DFT results

| crystal | space group | method | result |
|---|---|---|---|
| wesselsite (SrCuSi4O10) | - | r2SCAN meta-GGA | nearest neighbours (Si–O) 1.59 Å; nearest neighbours (Cu–O) 1.92 Å; nearest neighbours (Sr–O) 2.53 Å |
| Na3Ca3GaP4 | No. 186 | r2SCAN meta-GGA | elastic constant (C11) 81.8 GPa; elastic constant (C12) 31.8 GPa; elastic constant (C13) 21.8 GPa; elastic constant (C33) 90.7 GPa; elastic constant (C44) 24.0 GPa |